[r2SCAN meta-GGA] monoclinic ZrHfSi2O8 (Pm): calculated density = 5.876 g/cc, mean nearest-neighbour (NN) spacing = 1.733 angstrom, lattice parameter a = 5.357 angstrom, lattice parameter b = 3.581 angstrom, c lattice constant = 6.826 angstrom, ∠(a, c) of the conventional cell = 101.7 deg
[DFT (PBE)] trigonal CuLuNI (P3m1): average volume per atom = 20.5 Å³ per atom
[r2SCAN meta-GGA] hexagonal WC (P6_3mc) (remark: without LO-TO splitting): highest phonon wavenumber at q = 0 (without LO–TO splitting) = 711 1/cm
[PET-OMat-S (machine-learned potential)] rhombohedral Cu2Ni2Ir (R-3m): formation energy per atom = 0.04 eV per atom
[SevenNet-0 (machine-learned potential)] monoclinic ordered HfGe0.5Si1.5 (C2): average volume per atom = 16.5 Å³ per atom
[MACE-MPA-0 (machine-learned potential)] monoclinic NiRu2CoSi4 (Pm): bulk modulus = 182 GPa
[MACE-MPA-0 (machine-learned potential)] cubic Pt3Sc (Pm-3m), on the lattice of YPt3 (remark: without LO-TO splitting): highest phonon wavenumber at q = 0 (without LO–TO splitting) = 162 1/cm
[MACE-MPA-0 (machine-learned potential)] orthorhombic ordered NbAs0.5P0.5 (Imm2), +0.8% biaxial strain in the (001) plane: average volume per atom = 16.6 Å³ per atom